When GaNi5Se2 (I4/mmm) (-2% biaxial strain in the (001) plane) is calculated with rVV10, the density of electronic states g(E) within roughly 0.2 eV on either side of the Fermi level is 0.530 states/eV per atom, the strain energy per atom is 6.417 meV/atom and the ⟨σ_∥⟩ (tension positive) is -3.683 GPa.
When B2 rhodium aluminide (-1% biaxial strain in the (110) plane) is calculated with DFT (LDA), the density of electronic states g(E) within roughly 0.2 eV on either side of the Fermi level is 0.303 states/eV per atom and the Fermi velocity averaged over the Fermi surface is 5.299 10⁵ m/s.
When NbV5 (Cmmm) (-0.5% biaxial strain in the (001) plane) is calculated with DFT-PBEsol, the density of electronic states g(E) within roughly 0.2 eV on either side of the Fermi level is 1.661 states/eV per atom, the strain energy per atom is 0.586 meV/atom and the ⟨σ_∥⟩ (tension positive) is -1.426 GPa.
We ran DFT-PBEsol on AlGaTe2 (P4/nmm) (-1% biaxial strain in the (001) plane) (remark: doubtful: the k-mesh, or the interpolation on it, may be too coarse) and found that its density of electronic states g(E) within roughly 0.2 eV on either side of the Fermi level is 0.428 states/eV per atom.
When CoGdPb5 (P4/mmm) (on the lattice of GdCoIn5) is calculated with LDA+U, the density of electronic states g(E) within roughly 0.2 eV on either side of the Fermi level is 0.607 states/eV per atom, the spin polarization around the Fermi energy is 6.90 % and the maximum atom-resolved spin moment is 6.938 Bohr magnetons.
We ran DFT-r2SCAN on RuAgCo (Pmm2) and found that its density of electronic states g(E) within roughly 0.2 eV on either side of the Fermi level is 0.770 states/eV per atom, its spin polarization around the Fermi energy is -40.58 % and its maximum atom-resolved spin moment is 2.126 Bohr magnetons.
When AgZn5 (P4/mmm) is calculated with DFT-PBEsol, the density of electronic states g(E) within roughly 0.2 eV on either side of the Fermi level is 0.270 states/eV per atom.
When HgPb2SnTe4 (Cmmm) is calculated with LAK, the density of electronic states g(E) within roughly 0.2 eV on either side of the Fermi level is 0.275 states/eV per atom.
We ran HSE12s on Pt4Ti3 (I4/mmm) and found that its density of electronic states g(E) within roughly 0.2 eV on either side of the Fermi level is 0.460 states/eV per atom.
We ran TM on Co7Ir (I4/mmm) and found that its density of electronic states g(E) within roughly 0.2 eV on either side of the Fermi level is 1.173 states/eV per atom, its spin polarization around the Fermi energy is -78.56 % and its maximum atom-resolved spin moment is 1.879 Bohr magnetons.
We ran DFT-PBEsol on Nb6WFe (Amm2) and found that its density of electronic states g(E) within roughly 0.2 eV on either side of the Fermi level is 0.808 states/eV per atom.
We ran DFT-r2SCAN on Ag2CoCu3Sn2 (Pm) (at 2 GPa) and found that its density of electronic states g(E) within roughly 0.2 eV on either side of the Fermi level is 0.477 states/eV per atom.
When GeSi5V3 (I4mm) is calculated with DFT-r2SCAN, the density of electronic states g(E) within roughly 0.2 eV on either side of the Fermi level is 0.386 states/eV per atom.
We ran DFT-HSE06 on Fe4MnPt3 (Pmm2) (remark: not the ground state; doubtful: the cell isn't fully relaxed) and found that its density of electronic states g(E) within roughly 0.2 eV on either side of the Fermi level is 0.266 states/eV per atom, its spin polarization around the Fermi energy is -16.54 % and its maximum atom-resolved spin moment is 4.098 Bohr magnetons.
When CoPd2PtTe6 (R-3) (at 1.5 GPa) is calculated with HSE12s, the density of electronic states g(E) within roughly 0.2 eV on either side of the Fermi level is 0.332 states/eV per atom.
We ran DFT-r2SCAN on FeNb5 (C2/m) and found that its density of electronic states g(E) within roughly 0.2 eV on either side of the Fermi level is 0.779 states/eV per atom, its spin polarization around the Fermi energy is 3.30 % and its maximum atom-resolved spin moment is 1.697 Bohr magnetons.
When Au3In2Pd3 (Pmmm) (-1.5% uniaxial strain along [001], other dimensions held) is calculated with DFT-r2SCAN (remark: doubtful: the k-mesh, or the interpolation on it, may be too coarse), the density of electronic states g(E) within roughly 0.2 eV on either side of the Fermi level is 0.356 states/eV per atom.
When Pd4Sc3Zn2 (C2/m) is calculated with DFT (LDA), the density of electronic states g(E) within roughly 0.2 eV on either side of the Fermi level is 0.520 states/eV per atom.
When Hg3Pb2S2Te3 (Imm2) (at 6 GPa) is calculated with DFT-r2SCAN, the density of electronic states g(E) within roughly 0.2 eV on either side of the Fermi level is 0.254 states/eV per atom.
We ran vdW-DF2 on NiSi4Zr4 (C2/m) and found that its density of electronic states g(E) within roughly 0.2 eV on either side of the Fermi level is 0.565 states/eV per atom.
When PtSe4Ta (P2/m) (at 0.5 GPa) is calculated with rev-vdW-DF2, the density of electronic states g(E) within roughly 0.2 eV on either side of the Fermi level is 0.551 states/eV per atom.
We ran vdW-DF-cx on AgIr2PtW4 (Pmm2) (+1% biaxial strain in the (001) plane, other dimensions held) and found that its density of electronic states g(E) within roughly 0.2 eV on either side of the Fermi level is 0.544 states/eV per atom.
We ran DFT-PBEsol on AuSSb (C2/m) and found that its density of electronic states g(E) within roughly 0.2 eV on either side of the Fermi level is 0.263 states/eV per atom.
We ran DFT-HSE06 on Ta4RhAl (I422) and found that its density of electronic states g(E) within roughly 0.2 eV on either side of the Fermi level is 0.741 states/eV per atom, its elastic stiffness c11 is 257.6 GPa, its elastic stiffness c12 is 204.6 GPa, its elastic stiffness c13 is 175.4 GPa, its elastic stiffness c33 is 292.6 GPa and its elastic stiffness c44 is -10.01 GPa.